DFT results

PBEsol ΔSCF on HSE06 geometries predicts that a Hf atom (bonded to 7 O at 2.02 to 2.34 Å; 4.0 Å into the orthorhombic HfO2 from the interface) in a stack of orthorhombic HfO2(100) film on an amorphous SiO2 substrate (remark: atoms' shifts narrowly missed their lab check; one small model of the interface; the frozen core made Hf's shifts 21% too large in test molecules) has a Hf 4f CLS (ref. mean BE inside o-HfO2) of -0.07 eV, an initial-state part of the Hf 4f shift (relative to the mean line inside the orthorhombic HfO2) of -0.09 eV and a final-state (screening) part of the Hf 4f shift (relative to the mean line inside the orthorhombic HfO2) of 0.02 eV.
LAK on r2SCAN geometries predicts that an O atom (bonded to 1 In and 2 Ga at 1.79 to 2.06 Å) in a-InGaO (In:Ga = 1:1) (defect-free, quenched sample 2) (remark: such values missed their lab check; a learned potential made the glass) has a nuclear quadrupole coupling constant C_Q of ¹⁷O of 4.55 MHz.
PBE0-D3(BJ)//ωB97X-D3(BJ) predicts that SiCl(CH3)3 + SiCl2 → CH3SiCl(CH3)SiCl2CH3 (insertion, gas phase) (remark: the same calculation in ωB97M-V missed its lab check on activation energies) has a H(TS) − H(separated reactants) at 298 K on the singlet (S = 0) surface of 84.3 kJ mol⁻¹.
DLPNO-CCSD(T)/CBS//B3LYP-D4 plus ωB97M-V/SMD solvation predicts that OH⁻-mediated Si–O bond scission in the SiO2 model cluster Si(OH)3-OSiH3 in water (3 further explicit waters, etchant at 1 mol/L, associative path) (remark: this method missed its lab check) has a Gibbs free energy of the reactant complex relative to the separated reactants at 25 °C of -16.3 kJ mol⁻¹, a Gibbs free energy of the first transition state (Si-O bond formation and H transfer) relative to the separated reactants at 25 °C of 41.6 kJ mol⁻¹, a Gibbs free energy of the intermediate (adduct) relative to the separated reactants at 25 °C of 6.9 kJ mol⁻¹, a ΔG‡(TS2) with respect to the separated reactants for Si–O bond scission at 25 °C of 30.4 kJ mol⁻¹ and a ΔGPC relative to isolated reactants (T = 25 °C) of -12.2 kJ mol⁻¹.
PBEsol + transition-state theory with r2SCAN vibrations gives CaSi2 (calcium disilicide) in No. 166 (stoichiometric crystal) (remark: the same calculation in r2SCAN missed its lab check on diffusion in compounds; a lower path may exist) an Ea(Ca, ⊥ c, 300 °C) for net transport, non-tracer of 2.18 eV, a lg(D⊥c/(cm²/s)) of Ca, net-transport non-tracer diffusivity, T = 100 °C of -30.3, a lg(D⊥c/(cm²/s)) of Ca, net-transport non-tracer diffusivity, T = 300 °C of -19.9 and a lg(D⊥c/(cm²/s)) of Ca, net-transport non-tracer diffusivity, T = 400 °C of -17.1.
r2SCAN+rVV10//rev-vdW-DF2 predicts that the Langmuir–Hinshelwood step Al(CH3)3* + MoO2I2* → Al(CH3)3I* + MoO2I* on Mo(110) (remark: this method puts whole depositions too far uphill; an adsorbate has partly split; a pose with a barely broken bond is lower; a bond is so stretched that an adsorbate may be little more than its pieces) has a ΔE of reaction with adsorbates at infinite separation of 1.06 eV.
CCSD(T)//ωB97X-D3(BJ) predicts that gaseous OCH2CF3 (name: 2,2,2-trifluoroethoxyl radical) has an electron affinity E(optimized neutral) − E(optimized anion) of 2.53 eV.
B2GP-PLYP-D3(BJ)//ωB97X-D3(BJ) gives ZrI(g) + e⁻ → Zr(g) + I⁻(g) (remark: not checked against measurements; a ground state's spin is unsure; an atom's spin-orbit lowering may be too small) a thermodynamic threshold (T = 0 K) of 0.41 eV.
scalar-relativistic r2SCAN gives the Y + Nb system (two neutral atoms in free space) (lowest electronic state found) a HOMO eigenvalue at an interatomic distance of 0.8 Å of -5.42 eV, a HOMO eigenvalue at an interatomic distance of 0.9 Å of -5.71 eV, a HOMO eigenvalue at an interatomic distance of 1 Å of -4.83 eV, a HOMO eigenvalue at an interatomic distance of 1.1 Å of -5.28 eV, a HOMO eigenvalue at an interatomic distance of 1.2 Å of -3.96 eV and a HOMO eigenvalue at an interatomic distance of 1.3 Å of -4.17 eV.
r2SCAN+rVV10 gives a parallel bilayer of PtS2 on H-MoTe2 midway between AbA BcA and AbA CaB stacking (sites lettered from the bottom, anions in capitals, strained to a common lattice) (remark: not checked against measurements) a relative energy vs. AbA BcA stacking of 29.99 meV per unit cell, a spacing of the atomic planes bounding the van der Waals gap of 3.359 angstrom and a potential step (top vacuum minus bottom vacuum) of -251.5 mV.
transition-state theory on r2SCAN+rVV10 gives the reaction O-[C3H9Si]* + HfI4 → O-HfI3* + [C3H9Si]I at a full inhibitor layer of (dimethylamino)trimethylsilane (bound by SiMe3(NMe2) + H* → SiC3H9* + C2H7N; 2.8 per nm²), less one molecule per cell, on OH-terminated amorphous SiO2 (4.1 OH nm⁻²) (1.45 nm² cell, gas at 10 Pa) (remark: not checked against measurements; an unconfirmed saddle; one patch of a glass that a learned potential made; the slab has a lower form; with estimated vibrations) a log10 of the pre-exponential factor for the reaction from the adsorbed state in s⁻¹ at 250 °C of 13.1 and a log10(k/s⁻¹) from the adsorbed state at 250 °C of -9.1.
r2SCAN ΔSCF gives S on O's site in MgO in Fm-3m (charge 0, atom: Mg with 5 O at 1.97 to 2.15 Å and 1 S at 2.28 Å, 2.3 Å from the defect) (remark: such values missed their lab check, which had only other elements; the frozen core may make Mg's shifts 10 to 20% too large) a Mg 2p core-electron binding energy shift (ΔCEBE) relative to the pristine lattice of -0.13 eV, an initial-state contribution to the Mg 2p core-level shift relative to the perfect crystal of 0.03 eV and a core-hole screening component of the magnesium 2p XPS chemical shift vs. the defect-free crystal of -0.16 eV.